Computed values

| Compound | Case | Functional | Remark | Thermochemical threshold energy at 0 K [eV] |
|---|---|---|---|---|
| gas-phase ion-pair formation e⁻ + TMDSO → (CH3)2SiHOSi(CH3)2⁺ + H⁻ + e⁻ | parent molecule: 1,1,3,3-tetramethyldisiloxane | CCSD(T)//ωB97X-D3(BJ) | not checked against measurements | 9.18 |
| gas-phase dissociative ionization e⁻ + IrCp(CO)2 → IrCp(CO)⁺ + CO + 2 e⁻ | - | ωB97M-V//ωB97X-D3(BJ) | not checked against measurements; far from the other functionals | 9.69 |
| gas-phase dissociative ionization e⁻ + BuPO3H2 → CH2CH2P(O)(OH)2 + C2H5⁺ + 2 e⁻ | parent molecule: butylphosphonic acid | CCSD(T)//ωB97X-D3(BJ) | not checked against measurements | 11.85 |
| gas-phase DEA pathway from Ni(PF$_{3}$)$_{4}$ to the fragment anion PF$_{3}$⁻ and its neutral counterpart Ni(PF$_{3}$)$_{3}$ | - | r2SCAN-D4//ωB97X-D3(BJ) | not checked against measurements | 1.97 |
| dissociative electron attachment to gas-phase AsO$_{2}$I yielding O⁻ and AsOI | - | CCSD(T)//ωB97X-D3(BJ) | not checked against measurements | 1.69 |
| electron-induced dipolar dissociation of gaseous SiH$_{2}$I into H⁻ and SiHI⁺ | - | PBE0-D3(BJ)//ωB97X-D3(BJ) | not checked against measurements | 10.62 |
| gas-phase dissociative electron attachment e⁻ + SiH2Ph → SiH2⁻ + Ph | - | CCSD(T)//ωB97X-D3(BJ) | not checked against measurements | 2.18 |
| gas-phase dissociative ionization e⁻ + GeH2(tBu) → GeH(tBu)⁺ + H + 2 e⁻ | - | PBE0-D3(BJ)//ωB97X-D3(BJ) | not checked against measurements | 10.04 |
| gas-phase dissociative electron attachment e⁻ + Nb(NMe2)2 → Nb(NMe2) + NMe2⁻ | - | PBE0-D3(BJ)//ωB97X-D3(BJ) | not checked against measurements | 3.04 |
| gas-phase dissociative electron attachment e⁻ + nPrNH2 → nPr⁻ + NH2 | parent molecule: propylamine | ωB97M-V//ωB97X-D3(BJ) | not checked against measurements | 3.68 |
| the gas-phase dissociative electron attachment e⁻ + GeH2Br2 → GeHBr2 + H⁻ | - | PBE0-D3(BJ)//ωB97X-D3(BJ) | not checked against measurements | 2.60 |
| the gas-phase dissociative ionization e⁻ + SnHMe3 → SnHMe2 + CH3⁺ + 2 e⁻ | - | CCSD(T)//ωB97X-D3(BJ) | not checked against measurements | 12.79 |